Simulation summary

4H-SiC, beryllium atom occupying a silicon lattice site adjacent to hydrogen in an interstitial position, 4H polytype, charge 0, spin 1/2, on the quasi-cubic site of Si, about C1 symmetry, nucleus: C with 1 Be at 1.78 Å and 3 Si at 1.85 to 1.87 Å, 3.14 Å from the atom with the most spin by DFT-HSE06 → A(¹³C) principal value (smallest in magnitude) 0.08 MHz, middle principal component of the carbon-13 HFC tensor (ordered by magnitude) -0.20 MHz, ¹³C hyperfine principal value Azz (largest in magnitude) 37.9 MHz, core-polarization contribution to the ¹³C isotropic hyperfine coupling constant -14.4 MHz